{"compound": "LiMn₂InTe₄", "space_group": "I-42m", "system": "neutral In-on-Mn antisite defect, 32-site supercell", "method": "r2SCAN meta-GGA", "average outward displacement of the defect's nearest neighbors [Å]": 0.172, "largest displacement of a host atom [Å]": 0.174}
{"compound": "LiCl", "space_group": "R-3m", "system": "neutral missing Li atom, 32-atom simulation cell, +1% equibiaxial strain parallel to (111)", "method": "DFT (PBEsol)", "average outward displacement of the defect's nearest neighbors [Å]": 0.076, "largest displacement of a host atom [Å]": 0.080}
{"compound": "ordered Al₀.₇₅Ga₀.₂₅P", "space_group": "P-43m", "system": "neutral missing Ga atom, 32-site supercell", "method": "DFT (PBE)", "average outward displacement of the defect's nearest neighbors [Å]": -0.035, "largest displacement of a host atom [Å]": 0.035}
{"compound": "Ge2As2Te5", "space_group": "P-3m1", "system": "neutral As vacancy, 36-atom cell", "method": "rev-vdW-DF2", "average outward displacement of the defect's nearest neighbors [Å]": -0.019, "largest displacement of a host atom [Å]": 0.316}
{"compound": "ordered AlSb₀.₅P₀.₁As₀.₄", "space_group": "P1", "system": "neutral missing Al atom (site 4 of 10), 40-site supercell", "method": "DFT (PBEsol)", "average outward displacement of the defect's nearest neighbors [Å]": -0.268, "largest displacement of a host atom [Å]": 0.428}
{"compound": "C15 YIr₂", "space_group": "Fd-3m", "system": "neutral missing Y atom, 24-site supercell", "method": "DFT (PBEsol)", "average outward displacement of the defect's nearest neighbors [Å]": -0.043, "largest displacement of a host atom [Å]": 0.323}
{"compound": "PdTeSe", "space_group": "P3m1", "system": "neutral missing Te atom, 27-site supercell", "method": "DFT (PBEsol)", "average outward displacement of the defect's nearest neighbors [Å]": 0.001, "largest displacement of a host atom [Å]": 0.086}
{"compound": "ordered WS₀.₅Se₁.₅", "space_group": "P3m1", "system": "neutral missing W atom (next to 3 S and 3 Se), 24-site supercell", "method": "PBE+D3(BJ)", "average outward displacement of the defect's nearest neighbors [Å]": -0.016, "largest displacement of a host atom [Å]": 0.119}
{"compound": "RbNaH2O2", "space_group": "Pm", "system": "neutral O vacancy (6-fold site), 36-atom cell", "method": "DFT (PBEsol)", "average outward displacement of the defect's nearest neighbors [Å]": -1.084, "largest displacement of a host atom [Å]": 1.087}
{"compound": "Ga2AlPAs2", "space_group": "Imm2", "system": "neutral P-on-As antisite, 30-atom cell", "method": "DFT (PBEsol)", "average outward displacement of the defect's nearest neighbors [Å]": -0.067, "largest displacement of a host atom [Å]": 0.068}
{"compound": "ordered Ga₀.₅Al₀.₅Ni", "space_group": "Fm-3m", "system": "neutral missing Ga atom, 32-site supercell", "method": "DFT (PBE)", "average outward displacement of the defect's nearest neighbors [Å]": -0.017, "largest displacement of a host atom [Å]": 0.039}
{"compound": "ordered MnS₀.₅Se₀.₅", "space_group": "R-3m", "system": "neutral S-on-Se antisite defect, 28-site supercell", "method": "DFT (PBEsol)", "average outward displacement of the defect's nearest neighbors [Å]": -0.116, "largest displacement of a host atom [Å]": 0.123}
{"compound": "Cu3N", "space_group": "Pm-3m", "system": "neutral N vacancy, 32-atom cell", "method": "r2SCAN meta-GGA", "average outward displacement of the defect's nearest neighbors [Å]": -0.114, "largest displacement of a host atom [Å]": 0.114}
{"compound": "B12AsP", "space_group": "R3m", "system": "neutral As-on-P antisite, 56-atom cell", "method": "r2SCAN meta-GGA", "average outward displacement of the defect's nearest neighbors [Å]": 0.054, "largest displacement of a host atom [Å]": 0.054}
{"compound": "ordered Ta₀.₅Nb₀.₅SF₂", "space_group": "P4/mmm", "system": "neutral Nb-on-Ta antisite defect, 32-site supercell", "method": "DFT (PBEsol)", "average outward displacement of the defect's nearest neighbors [Å]": 0.025, "largest displacement of a host atom [Å]": 0.030}
{"compound": "Li₂SnN₂", "space_group": "P-3m1", "system": "neutral missing Sn atom, 45-site supercell", "method": "DFT (PBEsol)", "average outward displacement of the defect's nearest neighbors [Å]": 0.154, "largest displacement of a host atom [Å]": 0.261}
{"compound": "InGa₂N₃", "space_group": "Cm", "system": "neutral missing Ga atom (site 1 of 4), 24-site supercell", "method": "DFT (PBEsol)", "average outward displacement of the defect's nearest neighbors [Å]": 0.210, "largest displacement of a host atom [Å]": 0.234}
{"compound": "α-Ti", "space_group": "P63/mmc", "system": "neutral Ti vacancy, under +2.4% of biaxial strain in the (0001) plane, 36-atom cell", "method": "DFT (PBE)", "average outward displacement of the defect's nearest neighbors [Å]": -0.022, "largest displacement of a host atom [Å]": 0.053}
{"compound": "MgSiO3", "space_group": "R3c", "system": "neutral Si-on-Mg antisite, 40-atom cell", "method": "r2SCAN meta-GGA", "average outward displacement of the defect's nearest neighbors [Å]": 0.056, "largest displacement of a host atom [Å]": 0.210}
{"compound": "Cu₇Zn", "space_group": "P2/m", "system": "neutral missing Cu atom (site 4 of 5), 32-site supercell", "method": "DFT (PBEsol)", "average outward displacement of the defect's nearest neighbors [Å]": -0.025, "largest displacement of a host atom [Å]": 0.053}
{"compound": "ordered Hf₁.₅Zr₀.₅Mo₀.₅W₀.₅N₃", "space_group": "R3", "system": "neutral missing Zr atom, 48-site supercell", "method": "r2SCAN meta-GGA", "average outward displacement of the defect's nearest neighbors [Å]": 0.079}
{"compound": "Sc2InN3", "space_group": "C2/m", "system": "neutral N vacancy (site 2 of 4), 24-atom cell", "method": "DFT (PBEsol)", "average outward displacement of the defect's nearest neighbors [Å]": 0.006, "largest displacement of a host atom [Å]": 0.220}
{"compound": "Nb₆PbSn", "space_group": "Pm-3", "system": "neutral Nb-on-Sn antisite defect, 32-site supercell", "method": "DFT (PBE)", "average outward displacement of the defect's nearest neighbors [Å]": -0.021, "largest displacement of a host atom [Å]": 0.021}
{"compound": "cubic BAs", "space_group": "F-43m", "system": "neutral B-on-As antisite, 32-atom cell", "method": "DFT (PBE)", "average outward displacement of the defect's nearest neighbors [Å]": -0.259, "largest displacement of a host atom [Å]": 0.259}
{"compound": "ordered Ga₀.₅Al₀.₅As", "space_group": "Pmc2₁", "system": "neutral Al-on-Ga antisite defect, 32-site supercell", "method": "DFT (PBE)", "average outward displacement of the defect's nearest neighbors [Å]": -0.013, "largest displacement of a host atom [Å]": 0.017}
{"compound": "Au2Bi", "space_group": "Fd-3m", "system": "neutral Bi vacancy, 24-atom cell", "method": "DFT (PBE)", "average outward displacement of the defect's nearest neighbors [Å]": -0.051, "largest displacement of a host atom [Å]": 0.118}
{"compound": "LaScTa₂O₈", "space_group": "Cm", "system": "neutral missing O atom (site 1 of 8), 24-site supercell", "method": "DFT (PBE)", "average outward displacement of the defect's nearest neighbors [Å]": -0.016, "largest displacement of a host atom [Å]": 0.770}
{"compound": "ordered In₀.₅Al₀.₅Sb", "space_group": "R3m", "system": "neutral missing Sb atom (next to 1 Al and 3 In), 28-site supercell", "method": "DFT (PBE)", "average outward displacement of the defect's nearest neighbors [Å]": -0.328, "largest displacement of a host atom [Å]": 0.645}
{"compound": "ordered InGa₀.₅Al₀.₅O₃", "space_group": "P-6m2", "system": "neutral Ga-on-In antisite defect, 30-site supercell", "method": "r2SCAN meta-GGA", "average outward displacement of the defect's nearest neighbors [Å]": -0.133, "largest displacement of a host atom [Å]": 0.134}
{"compound": "SnS₂", "space_group": "I-42d", "system": "neutral missing S atom, 30-site supercell", "method": "DFT (PBE)", "average outward displacement of the defect's nearest neighbors [Å]": -0.333, "largest displacement of a host atom [Å]": 0.565}
{"compound": "ordered Hf₀.₂₅Zr₀.₂₅Ti₀.₅O₂", "space_group": "Pm", "system": "neutral Hf-on-Ti antisite defect (site 2 of 2), 24-site supercell", "method": "DFT (PBEsol)", "average outward displacement of the defect's nearest neighbors [Å]": 0.059, "largest displacement of a host atom [Å]": 0.116}
{"compound": "ordered Sn₀.₅Ge₀.₅O₂", "space_group": "Cmmm", "system": "neutral missing Ge atom, 24-site supercell", "method": "DFT (PBEsol)", "average outward displacement of the defect's nearest neighbors [Å]": 0.143, "largest displacement of a host atom [Å]": 0.244}